DFT results

Task: estimate the PBEsol result for the (110) face of Sc₅Pd₄Al in No. 123 (4.6 Å thin film) (remark: doubtful).
Answer: N(E) within ~0.2 eV of E_F 0.861 states/eV per atom

Q: What does HSE06 give for the (010) surface of La5NiTe2 in Pbam (6.3 Å film)?
A: The N(E) within ~0.2 eV of E_F is 0.947 states/eV per atom.

Q: What does HSE06 give for the (100) surface of CuClI in P-1 (12.0 Å film) (remark: doubtful: the run may have ended in a false, metastable or unconverged electronic or spin state)?
A: The N(E) within ~0.2 eV of E_F is 0.702 states/eV per atom.

Q: What does HSE06 give for NbCrN in No. 129?
A: The N(E) within ~0.2 eV of E_F is 0.308 states/eV per atom.